Relaxed structures from a DFT study of interstitial H in amorphous In-Sn-Zn oxide (In:Sn:Zn = 4:1:1)

They can include metastable forms and reference structures, such as a clean host or a free molecule. Learned potentials proposed many of the starting structures, and made any amorphous part.

A periodic cell (HIn40O90Sn10Zn10, charge +1), relaxed in r2SCAN:
151
Lattice="12.4698 0 0 0 12.4698 0 0 0 12.4698" pbc="T T T"
O 12.203 9.472 0.205
In 4.024 6.329 0.278
O 3.598 1.052 0.351
In 5.817 1.428 0.361
O 1.777 7.132 0.362
In 10.184 5.967 0.791
O 7.907 6.84 0.778
O 12.256 5.091 0.939
O 9.45 11.294 0.931
Zn 1.767 0.087 0.965
O 5.141 4.615 1.083
O 10.348 2.355 1.343
Sn 7.333 11.13 1.349
O 5.265 11.389 1.315
O 7.533 0.665 1.406
In 0.013 3.001 1.447
In 10.51 9.429 1.36
O 6.693 9.151 1.489
Sn 4.623 9.415 1.516
O 2.22 3.371 1.648
O 7.692 3.542 1.583
O 2.648 9.661 1.662
O 0.062 0.741 1.981
O 4.899 7.348 2.039
O 11.116 7.526 2.025
In 10.487 0.221 2.135
In 0.672 6.836 2.15
O 5.369 1.892 2.397
Zn 4.329 0.231 2.64
Sn 7.107 7.467 2.571
O 9.692 5.339 2.749
Sn 6.013 3.808 2.776
O 2.505 12.205 2.755
In 9.167 3.279 3.109
O 10.706 10.628 3.09
O 2.312 5.98 3.187
O 8.856 8.326 3.221
O 7.517 11.083 3.42
Sn 2.472 3.895 3.522
O 6.756 5.675 3.503
O 4.441 9.791 3.547
O 0.503 3.142 3.581
In 7.205 0.825 3.73
O 9.444 1.006 3.702
In 2.432 10.179 3.723
In 1.043 0.886 3.849
O 4.407 4.385 3.849
O 0.928 8.595 3.794
Sn 10.255 6.923 3.883
In 4.421 6.645 3.982
O 12.122 6.072 4.091
O 7.231 2.955 4.195
O 6.367 8.017 4.479
O 5.297 12.425 4.481
O 2.753 1.982 4.583
Zn 11.762 4.244 4.648
In 11.971 9.97 4.627
In 9.071 10.147 4.604
O 0.973 11.343 4.732
O 10.142 3.307 4.906
In 5.9 10.203 4.896
In 1.4 6.802 5.111
O 10.666 8.492 5.213
O 3.215 7.809 5.256
O 2.313 4.603 5.495
O 9.369 6.292 5.601
In 7.183 6.203 5.672
O 7.836 0.846 5.786
In 10.141 1.101 5.846
O 12.444 1.189 5.76
O 10.541 11.206 5.779
Sn 4.146 0.838 5.936
Zn 4.258 4.208 5.964
O 5.031 5.949 5.993
O 7.585 10.344 6.136
O 3.159 11.437 6.128
O 5.089 2.565 6.313
In 1.324 2.907 6.356
In 7.212 2.716 6.558
O 12.143 4.092 6.576
Zn 9.841 4.329 6.675
In 1.17 12.136 6.758
O 7.758 4.625 6.9
O 0.385 7.041 6.904
In 4.317 7.681 7.04
O 2.483 1.347 7.107
In 10.534 7.414 7.137
O 5.383 9.527 7.123
O 9.561 2.518 7.338
In 7.334 12.205 7.451
O 5.204 12.339 7.468
O 6.752 7.2 7.564
O 9.214 8.933 7.753
O 2.882 9.079 7.826
In 10.559 10.597 7.947
O 0.233 10.722 7.869
O 9.506 12.395 7.915
Sn 7.272 9.091 8.029
Sn 3.93 10.805 7.983
In 0.268 5.237 8.2
O 10.561 5.583 8.174
O 1.969 3.823 8.324
H 8.032 4.963 8.43
O 7.07 1.74 8.525
In 1.094 8.378 8.475
O 11.484 8.428 8.753
Zn 2.29 1.849 8.97
O 7.522 10.817 9.022
In 9.09 1.576 9.138
O 5.24 4.407 9.098
O 4.357 7.017 9.086
O 2.609 11.961 9.05
O 0.453 1.008 9.271
In 3.274 5.065 9.432
O 8.043 5.263 9.405
Sn 6.241 6.186 9.388
O 1.515 6.452 9.49
Zn 5.749 2.495 9.821
O 4.614 10.46 9.905
In 0.667 11.421 9.939
O 6.81 8.203 9.984
O 10.997 10.869 10.122
O 12.247 4.455 10.17
In 10.091 5.089 10.162
O 3.601 2.216 10.298
O 10.103 2.897 10.406
Zn 4.785 8.588 10.361
O 1.063 9.315 10.357
Zn 6.313 11.305 10.429
In 12.111 2.422 10.456
In 11.371 8.734 10.829
O 5.626 0.519 10.933
In 3.615 12.448 10.906
O 8.884 0.685 11.064
In 9.262 11.148 11.233
O 5.743 6.17 11.371
O 11.134 6.652 11.363
O 2.83 4.944 11.52
In 0.733 5.81 11.504
O 6.79 2.91 11.584
O 1.858 11.548 11.786
Zn 7.648 8.388 11.856
O 9.531 9.013 11.89
O 7.323 10.522 11.864
O 9.114 4.681 12.012
O 0.826 2.261 12.106
In 2.885 2.934 12.208
O 4.086 8.526 12.156
In 8.848 2.452 12.269
In 1.804 9.298 12.303
In 7.005 4.918 12.464

A periodic cell (HIn40O90Sn10Zn10, charge +1), relaxed in HSE06:
151
Lattice="12.4698 0 0 0 12.4698 0 0 0 12.4698" pbc="T T T"
In 7.019 4.923 -0.001
O 12.198 9.492 0.187
O 3.579 1.053 0.334
In 4.054 6.326 0.267
In 5.826 1.432 0.358
O 1.743 7.136 0.362
In 10.183 5.979 0.79
O 7.908 6.842 0.787
O 12.243 5.091 0.931
Zn 1.769 0.081 0.956
O 9.446 11.305 0.964
O 5.175 4.652 1.085
O 10.339 2.358 1.349
O 5.256 11.35 1.328
In 10.536 9.441 1.361
Sn 7.314 11.111 1.37
O 7.479 0.632 1.467
In 0.007 3.008 1.457
O 6.685 9.138 1.499
Sn 4.617 9.392 1.528
O 2.217 3.389 1.647
O 7.7 3.547 1.58
O 2.651 9.665 1.638
O 0.05 0.745 1.992
O 11.114 7.533 2.027
In 0.654 6.79 2.141
O 4.888 7.342 2.054
In 10.486 0.227 2.151
O 5.314 1.94 2.339
Zn 4.332 0.244 2.63
Sn 7.105 7.454 2.576
O 9.708 5.346 2.743
O 2.5 12.208 2.746
Sn 6.013 3.807 2.762
In 9.155 3.294 3.108
O 10.705 10.615 3.095
O 2.28 5.972 3.201
O 8.84 8.303 3.25
O 7.517 11.057 3.432
Sn 2.474 3.893 3.52
O 6.774 5.664 3.503
O 0.509 3.147 3.57
O 4.412 9.783 3.558
In 7.221 0.801 3.744
O 9.452 0.999 3.715
In 2.409 10.197 3.678
In 1.05 0.891 3.843
O 4.406 4.398 3.825
O 0.934 8.618 3.815
Sn 10.248 6.925 3.887
In 4.424 6.638 3.993
O 12.108 6.085 4.096
O 7.218 2.921 4.163
O 6.346 8 4.465
O 5.296 12.435 4.47
O 2.758 1.97 4.569
In 11.967 9.98 4.63
In 9.072 10.129 4.613
Zn 11.772 4.242 4.651
O 0.971 11.347 4.722
O 10.138 3.32 4.889
In 5.897 10.176 4.879
In 1.382 6.826 5.099
O 10.678 8.492 5.213
O 3.215 7.752 5.277
O 2.321 4.57 5.484
O 9.361 6.314 5.604
O 12.451 1.19 5.744
In 7.185 6.191 5.674
O 7.835 0.845 5.796
In 10.145 1.1 5.833
O 10.528 11.202 5.782
Sn 4.147 0.828 5.934
Zn 4.266 4.202 5.94
O 5.051 5.941 5.996
O 7.57 10.319 6.122
O 3.153 11.452 6.148
O 5.091 2.549 6.3
In 1.331 2.905 6.354
In 7.2 2.699 6.562
O 12.159 4.084 6.579
Zn 9.841 4.311 6.677
In 1.174 12.143 6.737
O 7.769 4.597 6.874
O 0.401 7.033 6.911
In 4.314 7.674 7.044
O 2.481 1.353 7.096
In 10.534 7.425 7.139
O 5.374 9.509 7.122
O 9.592 2.486 7.331
In 7.329 12.191 7.444
O 5.206 12.325 7.449
O 6.764 7.194 7.566
O 9.213 8.94 7.761
O 2.876 9.082 7.827
O 0.215 10.786 7.879
O 9.477 12.371 7.938
Sn 7.268 9.084 8.018
In 10.556 10.603 7.958
Sn 3.931 10.802 7.985
In 0.276 5.235 8.193
O 10.574 5.595 8.169
O 1.978 3.836 8.328
H 8.039 4.97 8.428
O 7.083 1.739 8.525
In 1.107 8.355 8.492
O 11.499 8.45 8.74
Zn 2.296 1.849 8.965
O 7.47 10.804 8.995
In 9.096 1.567 9.131
O 5.244 4.419 9.112
O 4.362 7.007 9.077
O 2.627 11.968 9.057
O 0.466 1.022 9.321
In 3.28 5.057 9.446
O 8.048 5.281 9.387
Sn 6.244 6.192 9.386
O 1.518 6.443 9.494
Zn 5.763 2.509 9.83
O 4.607 10.453 9.901
In 0.676 11.426 9.933
O 6.812 8.198 9.979
O 10.991 10.871 10.135
O 12.246 4.472 10.166
In 10.098 5.106 10.151
O 3.596 2.225 10.31
O 10.104 2.914 10.375
Zn 4.785 8.584 10.363
O 1.059 9.315 10.355
Zn 6.307 11.286 10.442
In 12.108 2.446 10.455
In 11.367 8.748 10.82
In 3.611 12.458 10.906
O 5.62 0.507 10.956
O 8.93 0.71 11.08
In 9.293 11.178 11.285
O 5.765 6.158 11.361
O 11.13 6.665 11.356
O 2.838 4.95 11.53
In 0.73 5.819 11.498
O 6.811 2.905 11.598
O 1.856 11.542 11.773
Zn 7.669 8.398 11.853
O 9.547 9.032 11.908
O 7.351 10.543 11.881
O 9.124 4.7 12
O 0.798 2.303 12.113
In 2.859 2.931 12.209
O 4.097 8.495 12.169
In 8.877 2.49 12.25
In 1.787 9.291 12.302

A periodic cell (HIn40O90Sn10Zn10, charge +1), relaxed in r2SCAN:
151
Lattice="12.4698 0 0 0 12.4698 0 0 0 12.4698" pbc="T T T"
In 8.706 2.278 0.052
O 3.453 0.925 0.19
O 12.025 9.435 0.245
O 1.633 7.194 0.317
In 5.643 1.236 0.397
O 7.754 6.702 0.55
In 3.661 6.151 0.681
In 10.153 5.713 0.78
O 5.269 4.703 0.928
O 12.26 4.984 0.946
Zn 1.73 0.144 1.029
O 9.444 11.245 0.953
Sn 7.347 11.179 1.335
O 7.578 0.727 1.399
In 12.467 2.895 1.439
In 10.319 9.287 1.385
O 5.29 11.606 1.403
O 10.359 2.276 1.46
O 6.606 9.275 1.452
O 2.256 3.054 1.597
O 7.754 3.511 1.616
Sn 4.555 9.602 1.563
O 2.562 9.394 1.862
O 0.037 0.675 2.049
O 11.05 7.388 1.98
O 4.847 7.492 1.957
In 0.601 6.794 2.122
In 10.479 0.147 2.199
Sn 7.039 7.498 2.336
O 5.357 1.89 2.417
Sn 6.065 3.844 2.653
O 2.481 5.881 2.685
O 9.665 5.255 2.763
O 2.491 12.162 2.801
Zn 4.301 0.218 2.865
O 8.84 8.278 3.031
O 10.658 10.546 3.106
In 9.187 3.227 3.172
Sn 2.532 3.828 3.382
O 6.71 5.751 3.369
O 7.5 11.141 3.427
O 0.564 3.091 3.551
O 4.436 10.053 3.552
In 7.147 0.902 3.733
O 4.431 4.365 3.713
O 9.404 0.969 3.754
In 4.405 6.61 3.832
O 0.779 8.491 3.822
In 1.043 0.814 3.893
Sn 10.206 6.849 3.853
In 2.401 10.005 3.863
O 12.126 6.015 4.07
O 7.225 3.072 4.237
O 6.39 8.09 4.326
O 5.296 0.041 4.603
In 9.046 10.174 4.57
O 2.731 1.978 4.691
Zn 11.905 4.192 4.665
In 11.902 9.899 4.667
O 0.949 11.236 4.79
O 10.289 3.254 4.923
In 5.955 10.191 4.871
O 3.147 7.91 5.01
In 1.354 6.802 5.105
O 2.226 4.739 5.226
O 10.517 8.413 5.209
In 7.149 6.254 5.495
O 9.323 6.105 5.564
O 7.744 0.955 5.779
O 12.453 1.182 5.779
O 4.982 6.047 5.785
O 10.533 11.169 5.78
In 10.057 1.213 5.855
Sn 4.126 0.898 6.041
Zn 4.083 4.385 6.207
O 7.627 10.415 6.152
O 3.103 11.481 6.219
In 1.444 2.896 6.309
O 4.981 2.688 6.391
In 7.106 2.857 6.58
O 12.283 4.061 6.676
Zn 10.036 4.353 6.667
In 4.245 7.744 6.84
In 1.097 12.122 6.798
O 0.445 7.084 6.915
O 5.386 9.532 6.985
O 9.185 2.751 7.222
O 7.1 4.839 7.178
In 10.435 7.455 7.199
O 2.457 1.338 7.253
O 7.205 7.372 7.29
In 7.29 12.311 7.401
O 5.17 12.366 7.533
O 9.591 0.189 7.8
O 2.617 4.212 7.814
O 2.882 9.036 7.799
O 9.316 9.077 7.889
O 0.199 10.666 7.917
In 10.512 10.789 7.929
Sn 7.312 9.214 8.002
Sn 3.95 10.761 7.969
O 10.57 5.586 8.109
In 0.417 5.349 8.203
H 2.946 3.599 8.511
O 4.703 6.615 8.496
O 6.956 1.768 8.581
In 1.102 8.402 8.559
Sn 6.639 6.035 8.784
O 11.543 8.095 8.896
O 7.655 10.974 8.96
In 8.971 1.717 9.125
Zn 2.542 1.283 9.194
O 0.528 0.903 9.271
O 2.679 11.78 9.279
O 1.682 6.491 9.549
O 4.846 10.318 9.714
O 6.757 8.23 9.776
Zn 5.628 2.395 9.95
O 10.233 3.057 9.921
O 3.556 2.658 10.014
O 0.005 4.41 10.037
In 3.67 5.597 9.983
In 0.58 11.379 10.034
O 5.721 4.666 10.056
In 10.069 5.121 10.115
O 10.929 10.834 10.084
O 8.131 6.017 10.157
In 12.087 2.385 10.323
Zn 6.355 11.476 10.27
O 1.006 9.316 10.435
Zn 4.952 8.617 10.657
O 5.336 0.476 10.871
In 11.306 8.678 10.856
O 9.205 0.815 11.061
In 9.25 11.193 11.243
In 3.67 11.68 11.246
Zn 7.984 7.787 11.28
O 11.082 6.536 11.41
O 4.475 6.952 11.402
In 0.696 5.767 11.489
O 6.729 2.675 11.677
O 2.657 4.835 11.717
O 9.414 8.984 11.806
O 7.29 10.902 11.823
O 1.618 11.49 11.934
O 0.686 2.167 12.045
In 2.743 2.777 12.016
O 9.154 4.372 11.995
In 6.926 4.832 11.996
O 3.948 9.722 12.106
In 1.644 9.35 12.461

A periodic cell (HIn40O90Sn10Zn10, charge +1), relaxed in HSE06:
151
Lattice="12.4698 0 0 0 12.4698 0 0 0 12.4698" pbc="T T T"
In 8.679 2.289 0.044
O 3.453 0.936 0.172
O 12.032 9.429 0.232
O 1.599 7.184 0.329
In 5.634 1.211 0.434
O 7.701 6.712 0.537
In 10.167 5.694 0.748
In 3.63 6.161 0.718
O 12.248 4.965 0.928
Zn 1.722 0.149 1.012
O 5.225 4.711 0.983
O 9.457 11.25 0.98
O 7.58 0.721 1.416
In 12.458 2.889 1.442
In 10.345 9.283 1.379
Sn 7.355 11.179 1.354
O 5.308 11.608 1.43
O 10.328 2.283 1.46
O 6.599 9.286 1.486
O 2.257 3.062 1.595
O 7.716 3.533 1.601
Sn 4.559 9.613 1.572
O 2.571 9.399 1.843
O 11.032 7.375 1.97
O 4.834 7.503 1.974
O 0.009 0.677 2.053
In 0.571 6.757 2.116
In 10.462 0.156 2.221
Sn 7.025 7.495 2.336
O 5.357 1.889 2.433
Sn 6.043 3.838 2.677
O 9.675 5.244 2.726
O 2.465 5.873 2.678
O 2.478 12.172 2.782
Zn 4.294 0.206 2.891
O 8.825 8.245 3.048
O 10.648 10.517 3.11
In 9.164 3.241 3.157
Sn 2.525 3.829 3.373
O 6.697 5.752 3.37
O 7.508 11.141 3.436
O 0.567 3.083 3.533
O 4.417 10.069 3.556
O 4.414 4.363 3.729
In 7.141 0.901 3.755
O 9.397 0.963 3.776
In 4.406 6.614 3.838
Sn 10.186 6.826 3.842
O 0.782 8.469 3.813
In 2.387 9.969 3.839
In 1.045 0.799 3.875
O 12.113 6.008 4.061
O 7.227 3.066 4.218
O 6.369 8.086 4.313
O 5.293 0.048 4.619
In 9.045 10.156 4.574
O 2.726 1.965 4.686
Zn 11.912 4.175 4.659
In 11.896 9.864 4.655
O 0.954 11.196 4.768
O 10.272 3.262 4.903
In 5.948 10.165 4.86
O 3.143 7.886 5.019
In 1.349 6.79 5.095
O 2.207 4.729 5.202
O 10.543 8.354 5.209
O 9.282 6.089 5.532
In 7.129 6.252 5.498
O 12.457 1.154 5.742
O 7.726 0.99 5.801
O 4.976 6.05 5.779
O 10.539 11.083 5.785
In 10.03 1.263 5.854
Sn 4.122 0.895 6.05
O 7.609 10.414 6.131
Zn 4.073 4.381 6.184
O 3.103 11.487 6.234
In 1.443 2.865 6.28
O 4.98 2.68 6.39
In 7.09 2.873 6.63
Zn 10.023 4.378 6.645
O 12.298 4.026 6.657
In 1.101 12.104 6.755
O 0.521 7.057 6.933
In 4.249 7.739 6.852
O 5.372 9.538 6.977
O 2.444 1.325 7.239
O 9.178 2.776 7.229
O 7.086 4.856 7.204
In 10.443 7.469 7.213
O 7.158 7.4 7.261
In 7.271 12.314 7.388
O 5.161 12.373 7.536
O 9.61 0.199 7.767
O 2.581 4.181 7.772
O 2.892 9.034 7.813
O 9.303 9.082 7.867
O 0.192 10.729 7.929
In 10.515 10.786 7.929
Sn 7.305 9.223 7.979
Sn 3.947 10.764 7.971
O 10.64 5.599 8.065
In 0.468 5.311 8.17
H 2.936 3.623 8.492
O 4.711 6.564 8.476
O 6.981 1.754 8.599
In 1.135 8.361 8.584
Sn 6.685 6.094 8.803
O 11.559 8.168 8.865
O 7.63 10.976 8.92
In 9.003 1.708 9.112
Zn 2.536 1.295 9.18
O 0.543 0.922 9.328
O 2.693 11.787 9.285
O 1.7 6.47 9.553
O 4.834 10.322 9.707
O 6.736 8.241 9.759
O 10.241 3.057 9.937
Zn 5.628 2.227 9.991
O 3.601 2.633 10.028
O 0.019 4.414 10.014
In 3.721 5.672 10.043
O 8.32 6.192 9.97
In 0.59 11.38 10.019
In 10.101 5.127 10.071
O 10.926 10.851 10.087
O 5.83 4.872 10.202
In 12.098 2.407 10.336
Zn 6.374 11.396 10.304
O 1.012 9.314 10.433
Zn 4.96 8.648 10.681
In 11.316 8.68 10.845
O 5.367 0.406 10.924
O 9.184 0.828 11.061
Zn 8.037 7.77 11.24
In 3.657 11.688 11.241
In 9.294 11.216 11.289
O 11.11 6.525 11.389
In 0.712 5.76 11.471
O 4.361 7.047 11.46
O 6.678 2.655 11.707
O 2.677 4.839 11.712
O 9.445 8.984 11.814
O 7.345 10.886 11.85
O 1.613 11.482 11.924
In 2.751 2.788 12.018
O 9.096 4.406 11.959
O 0.69 2.201 12.056
In 6.893 4.81 12.103
O 3.969 9.773 12.126
In 1.644 9.343 12.456

A periodic cell (HIn40O90Sn10Zn10, charge -1), relaxed in r2SCAN:
151
Lattice="12.4698 0 0 0 12.4698 0 0 0 12.4698" pbc="T T T"
O 12.248 9.5 0.187
In 5.886 1.438 0.253
In 3.902 6.26 0.322
O 1.816 7.085 0.348
O 3.736 1.038 0.397
In 10.038 6.298 0.703
O 7.707 6.794 0.656
Zn 1.611 0.117 0.946
O 5.172 4.544 0.947
O 7.713 0.66 0.968
O 12.295 5.15 0.987
O 9.489 11.205 0.955
Sn 7.381 11.127 1.242
O 5.314 11.409 1.218
O 6.677 9.179 1.403
In 10.625 9.475 1.425
In 0.053 3.095 1.511
Sn 4.599 9.452 1.455
O 10.425 2.698 1.578
O 7.715 3.524 1.559
O 2.281 3.39 1.676
O 2.606 9.635 1.675
In 10.417 0.469 1.847
O 0.02 0.766 2.03
O 4.85 7.366 1.983
In 0.681 6.806 2.14
O 11.182 7.566 2.113
O 5.588 1.794 2.39
Zn 4.3 0.258 2.502
Sn 7.076 7.475 2.464
Sn 6.047 3.84 2.656
O 9.578 5.519 2.691
O 2.473 12.231 2.716
In 9.156 3.473 3.114
O 2.311 5.98 3.216
O 10.697 10.59 3.156
O 8.801 8.304 3.26
O 7.464 11.177 3.3
O 6.736 5.702 3.426
O 4.416 9.843 3.482
O 9.375 0.976 3.578
O 0.558 3.146 3.628
Sn 2.5 3.883 3.555
In 7.176 0.883 3.687
In 2.395 10.184 3.706
O 4.439 4.363 3.778
O 0.893 8.6 3.846
In 0.997 0.865 3.869
In 4.376 6.696 3.921
Sn 10.254 6.937 3.914
O 12.111 6.04 4.131
O 7.234 3.074 4.208
O 6.294 8.041 4.374
In 9.026 10.246 4.49
O 5.247 12.426 4.478
O 2.722 1.943 4.628
Zn 11.824 4.224 4.678
In 11.929 9.951 4.697
O 0.942 11.338 4.741
In 5.854 10.236 4.844
O 10.198 3.288 4.859
In 1.36 6.828 5.142
O 3.167 7.871 5.199
O 10.678 8.406 5.285
O 2.337 4.588 5.513
In 7.165 6.283 5.522
O 9.343 6.154 5.629
O 7.814 0.869 5.702
In 10.093 1.13 5.742
O 12.401 1.191 5.778
O 10.486 11.186 5.772
Sn 4.078 0.799 5.942
Zn 4.309 4.227 5.907
O 5.002 6.005 5.887
O 7.557 10.379 6.024
O 5.035 2.54 6.244
O 3.108 11.382 6.157
In 1.352 2.901 6.393
In 7.153 2.771 6.45
O 12.122 4.046 6.639
Zn 9.979 4.381 6.639
In 1.135 12.107 6.783
O 7.2 4.745 7.013
O 0.383 6.941 6.974
In 4.265 7.707 6.967
O 5.37 9.514 7.091
O 2.424 1.31 7.178
O 9.277 2.7 7.164
In 10.504 7.418 7.205
In 7.244 12.228 7.321
O 6.935 7.258 7.422
O 5.127 12.324 7.468
O 9.216 8.997 7.737
O 9.578 0.113 7.772
O 2.843 9.003 7.865
O 0.121 10.741 7.886
In 10.46 10.69 7.948
Sn 3.904 10.744 8.028
Sn 7.264 9.112 8.06
O 10.499 5.562 8.217
In 0.23 5.123 8.337
O 6.963 1.716 8.377
O 1.976 3.806 8.362
In 1.064 8.279 8.544
Sn 6.405 5.661 8.671
O 4.568 6.719 8.786
O 11.462 8.367 8.818
O 7.517 10.917 8.859
In 8.952 1.705 8.958
Zn 2.093 1.853 9.067
O 5.177 4.104 9.107
O 2.539 11.871 9.057
O 0.326 0.985 9.444
In 3.336 5.048 9.495
O 1.518 6.374 9.556
Zn 5.654 2.266 9.766
O 4.624 10.371 9.907
O 7.823 5.465 10.009
O 6.897 8.41 9.968
In 0.614 11.393 9.963
In 9.972 5.065 10.19
O 10.87 10.817 10.166
O 3.52 2.032 10.321
O 9.839 2.877 10.345
O 12.141 4.231 10.255
H 8.417 0.46 10.36
O 1.016 9.316 10.354
Zn 6.35 11.129 10.389
Zn 5.032 8.174 10.492
O 5.669 0.433 10.844
In 11.814 2.168 10.811
In 11.302 8.72 10.884
In 3.644 12.336 10.903
O 5.313 6.294 11.279
O 11.216 6.596 11.275
In 9.403 11.733 11.318
O 6.876 2.885 11.497
O 2.737 4.809 11.522
In 0.686 5.673 11.525
Zn 7.776 8.447 11.729
O 7.601 10.575 11.751
O 1.859 11.556 11.806
In 6.909 5.042 12.023
O 10.455 0.953 12.098
O 9.203 4.72 12.121
O 4.025 8.693 12.104
O 0.852 2.179 12.236
In 2.886 2.841 12.222
O 9.636 8.484 12.265
In 1.853 9.273 12.262
In 8.912 2.604 12.409

A periodic cell (HIn40O90Sn10Zn10, charge -1), relaxed in HSE06:
151
Lattice="12.4698 0 0 0 12.4698 0 0 0 12.4698" pbc="T T T"
O 12.27 9.497 0.17
In 5.923 1.495 0.269
O 3.802 1.067 0.404
In 3.888 6.184 0.368
O 1.836 7.066 0.358
In 10.05 6.325 0.702
O 7.717 6.802 0.674
Zn 1.506 0.032 0.947
O 5.214 4.547 0.97
O 12.302 5.162 0.977
O 9.5 11.222 0.961
O 7.681 0.645 1.055
Sn 7.365 11.123 1.249
O 5.305 11.366 1.235
O 6.681 9.165 1.411
In 10.659 9.491 1.404
In 0.046 3.122 1.521
Sn 4.595 9.428 1.451
O 10.427 2.723 1.596
O 7.732 3.526 1.571
O 2.608 9.647 1.64
O 2.283 3.429 1.667
In 10.377 0.511 1.839
O 12.446 0.732 2.044
O 4.834 7.351 1.989
In 0.679 6.79 2.139
O 11.189 7.578 2.118
Zn 4.269 0.289 2.419
O 5.591 1.823 2.404
Sn 7.077 7.466 2.479
Sn 6.065 3.852 2.674
O 9.611 5.535 2.681
O 2.443 12.231 2.683
In 9.155 3.517 3.117
O 2.298 5.98 3.234
O 10.673 10.513 3.168
O 8.78 8.271 3.324
O 7.454 11.162 3.296
O 6.777 5.698 3.437
Sn 2.512 3.878 3.55
O 4.378 9.793 3.487
O 9.377 0.946 3.594
O 0.572 3.141 3.609
In 7.175 0.887 3.66
In 2.37 10.206 3.652
O 4.442 4.389 3.761
In 0.988 0.865 3.86
In 4.362 6.73 3.945
Sn 10.259 6.938 3.925
O 0.909 8.613 3.85
O 12.112 6.04 4.128
O 7.25 3.072 4.202
O 6.265 8.032 4.362
In 9.008 10.244 4.484
O 5.231 12.414 4.451
O 2.729 1.919 4.587
Zn 11.847 4.216 4.676
In 11.922 9.938 4.699
O 0.934 11.331 4.723
O 10.21 3.293 4.835
In 5.85 10.258 4.783
In 1.339 6.848 5.14
O 3.153 7.827 5.26
O 10.748 8.35 5.314
O 2.345 4.543 5.498
In 7.161 6.297 5.532
O 9.33 6.155 5.627
O 7.795 0.86 5.681
In 10.081 1.144 5.718
O 12.396 1.184 5.755
O 10.469 11.132 5.765
Sn 4.075 0.791 5.911
Zn 4.324 4.229 5.877
O 5.013 6.017 5.893
O 7.519 10.366 5.991
O 5.034 2.526 6.213
O 3.101 11.386 6.169
In 7.145 2.751 6.434
In 1.352 2.898 6.388
O 12.131 4.04 6.641
Zn 9.985 4.385 6.627
In 1.137 12.102 6.757
O 7.17 4.724 6.996
O 0.429 6.916 6.997
In 4.266 7.706 7.006
O 2.415 1.311 7.138
O 9.269 2.7 7.129
In 10.498 7.428 7.223
O 5.373 9.493 7.175
In 7.234 12.21 7.288
O 5.127 12.321 7.425
O 6.958 7.24 7.456
O 9.587 0.119 7.732
O 9.204 9.002 7.757
O 2.863 9.007 7.923
In 10.449 10.7 7.939
O 0.093 10.791 7.881
Sn 3.9 10.769 8.038
Sn 7.251 9.1 8.094
O 10.508 5.571 8.215
In 0.242 5.114 8.336
O 6.991 1.698 8.357
O 1.973 3.796 8.363
In 1.087 8.245 8.564
Sn 6.405 5.614 8.651
O 4.58 6.657 8.789
O 11.485 8.37 8.81
O 7.511 10.921 8.835
In 8.978 1.7 8.922
Zn 2.079 1.805 9.044
O 2.51 11.901 9.026
O 5.188 4.073 9.139
O 0.295 0.988 9.477
In 3.337 4.996 9.511
O 1.529 6.352 9.571
Zn 5.709 2.254 9.771
O 4.603 10.543 9.932
In 0.62 11.397 9.94
O 7.809 5.479 10.003
O 6.873 8.456 10.007
In 9.975 5.083 10.18
O 10.863 10.818 10.173
H 8.45 0.449 10.334
O 3.457 2.005 10.342
O 9.839 2.895 10.307
O 12.136 4.248 10.255
O 1.021 9.321 10.345
Zn 6.373 11.192 10.38
Zn 5.058 8.072 10.55
In 11.801 2.193 10.807
O 5.695 0.504 10.865
In 11.314 8.729 10.873
In 3.661 12.353 10.903
O 5.287 6.253 11.328
O 11.225 6.612 11.273
In 9.42 11.746 11.332
O 6.928 2.916 11.524
O 2.732 4.772 11.529
In 0.691 5.675 11.523
Zn 7.788 8.489 11.758
O 7.608 10.613 11.764
O 1.86 11.573 11.786
In 6.92 5.063 12.032
O 10.405 1.005 12.104
O 9.222 4.757 12.109
O 4.035 8.719 12.088
In 2.835 2.797 12.226
In 1.874 9.258 12.235
O 0.799 2.194 12.262
O 9.656 8.499 12.266
In 8.938 2.664 12.402
